r²SCAN+rVV10 gives BaC6 (space group P63/mmc) a net spin moment of 0.00 μB per atom.
r2SCAN gives Y6Ge4SiTe (space group Pmmn) a net spin moment of 0.00 μB per atom.
r²SCAN+U+rVV10 gives NaNi2AlO6 (space group Pnma) a net spin moment of 0.00 μB per atom.
r²SCAN+rVV10 gives Mg2HfTe4 (space group P4122) a net spin moment of 0.00 μB per atom.
r²SCAN+U gives K2Ba2Ni3TeO12 (space group P-3m1) a net spin moment of 0.00 μB per atom.
PBEsol gives La4N2F (space group R-3m) a net spin moment of 0.00 μB per atom.
r2SCAN predicts that Cu5AlS4 (space group I-4) has a net spin moment of 0.00 μB per atom.
r2SCAN gives MoPd (space group P-3m1) a net spin moment of 0.00 μB per atom.
r2SCAN predicts that RbKCu2Te2 (space group P-3m1) has a net spin moment of 0.00 μB per atom.
r2SCAN predicts that Zr4O2N3 (space group P-3m1) has a net spin moment of 0.00 μB per atom.
r2SCAN predicts that TaAu2 (space group Cmcm) has a net spin moment of 0.00 μB per atom.
r2SCAN gives GaSiAsSe (space group R3m) a net spin moment of 0.00 μB per atom.
r²SCAN+rVV10 predicts that Ag2HfI6 (space group Fdd2) has a net spin moment of 0.00 μB per atom.
r2SCAN predicts that Zn18GaHf5Zr15N40 (space group P1) has a net spin moment of 0.00 μB per atom.
HSE06 predicts that calcium pyroarsenate (space group Fd-3m) has a net spin moment of 0.00 μB per atom.
r²SCAN+rVV10 gives SrGa2Se4 (space group Cccm) a net spin moment of 0.00 μB per atom.